formula; symmetry; system; functional; remark; result
SiC; P6₃mc; substitutional O on the Si site at the (4,4) quadruple Shockley stacking fault on the (0001) plane, 4H, Zhdanov symbol read toward the Si-face, q = 0, referenced to its hexagonal site in bulk; PBEsol on rescaled r2SCAN geometries (VASP); not checked against measurements; "site energy (0.9 Å from the fault's middle towards the anion face, in hexagonal stacking) -0.010 eV; site energy (1.6 Å from the fault's middle towards the cation face, in cubic stacking) -0.011 eV"
BAs; F-43m; Zr on B's site at the coherent twin boundary on (111), a rotation twin, charge +1, relative to its site in the bulk on the polar fault's lower-energy side; PBEsol on rescaled r2SCAN geometries (VASP); "not checked against measurements; uncertain by about 0.005 eV from the potential step across the fault"; "site energy (1.1 Å from the fault's middle towards the anion face, in hexagonal stacking) 0.229 eV; site energy (1.7 Å from the fault's middle towards the cation face, in cubic stacking) -0.037 eV"
Rh; Fm3̄m; indium as a solute on the (111) face, close-packed B step (triangular riser) of the non-reconstructed (332) vicinal face, 12.3 Å terrace width, In line density 1 per 8.0 Å of step, reference state: In dopant in a topmost-layer Rh site midway across the terrace; DFT-PBEsol; not checked against measurements; "site energy (in place of a step-edge Rh atom) -0.36 eV; site energy (in place of a top-layer Rh atom at the step's foot) 0.99 eV; site energy (attached to the step as an adatom, with the extra Rh atom at the bulk's energy) -0.08 eV; site energy (as an adatom on the terrace, with the extra Rh atom at the bulk's energy) 0.66 eV"
Ag; Fm-3m; Cu on Ag's site at the intrinsic stacking fault on (111), relative to its site in the bulk; PBEsol on rescaled r2SCAN geometries (VASP); not checked against measurements; "site energy (1.2 Å from the fault's middle, in hexagonal stacking) 0.006 eV; site energy (3.6 Å from the fault's middle, in cubic stacking) 0.003 eV; site energy (5.9 Å from the fault's middle, in cubic stacking) 0.000 eV"